Computed values

r2SCAN meta-GGA gives lithium actinium zirconium nitride (LiAcZr₂N₄) (space group Cmcm, No. 63) an average partial charge on lithium by Bader partitioning of 0.84 e, an average partial charge on actinium by Bader partitioning of 2.00 e, an average partial charge on zirconium by Bader partitioning of 2.31 e and an average partial charge on nitrogen by Bader partitioning of -1.86 e.

r2SCAN meta-GGA gives CaCu2GaGe (space group Imm2) a Cu 3d PDOS per atom integrated over occupied states of 9.8, a centre of gravity of the occupied Cu 3d states with respect to the Fermi energy of -3.12 eV, a Ga 4s PDOS per atom integrated over occupied states of 1.3, a centre of gravity of the occupied Ga 4s states with respect to the Fermi energy of -6.48 eV, a Ga 4p PDOS per atom integrated over occupied states of 2.6 and a centre of gravity of the occupied Ga 4p states with respect to the Fermi energy of -3.25 eV.